Computed values

Formula	Space group	System	Theory	Remark	Result
TaVGa	Imma	-1% biaxial strain in the (100) plane	DFT (r2SCAN)	without LO-TO splitting	highest zone-center phonon 418 cm⁻¹
PbGe<sub>2</sub>Si<sub>5</sub>	No. 121	-	AM05	-	elastic constant C44 59.92 GPa; Poisson's ratio (Hill average) 0.226; longitudinal speed of sound in a polycrystal 5.548 km/s; transverse speed of sound in a polycrystal 3.302 km/s; elastic Debye temperature 383.3 K